Computed values

## Ag7AuAl6 in Amm2
DFT-PBEsol results
heat of formation: -0.13 eV atom⁻¹

## tetragonal yttrium dicarbide, (001) surface, t$_{film}$ = 15.4 Å
DFT-r2SCAN results
surface energy γ: 1.17 J/m2

## Nb$_{4}$N$_{5}$ in I4/m, tetragonal, $\mathrm{Hf_{Nb}}$ defect, with 25% hafnium
optB86b-vdW results
density of states within about 0.4 eV of the Fermi energy: 0.228 states/eV per atom

## Nb$_{2}$V$_{3}$Fe in R$\bar{3}$m, rhombohedral, $\mathrm{Os_{Fe}}$ defect, site fraction 1/4
DFT-r2SCAN results
density of states within about 0.4 eV of the Fermi energy: 0.919 states/eV per atom

## Ga$_{6}$PSb$_{2}$As$_{3}$ in P1, triclinic
DFT-HSE06 results
calculated bandgap energy: 0.97 eV

## In2TeS4 in I4/m, (100) surface, 10.9 Å film
HISS+SOC results
calculated minimum vertical band gap: 2.882 eV

## HfZr2NbN4 in R3m
r²SCAN+SOC results
remark: doubtful: it includes the strain energy of another functional's geometry
heat of formation: -1.73 eV atom⁻¹

## Ag4Al3 in R-3m
DFT (LDA) results
density of states within about 0.2 eV of the Fermi energy: 0.255 states/eV per atom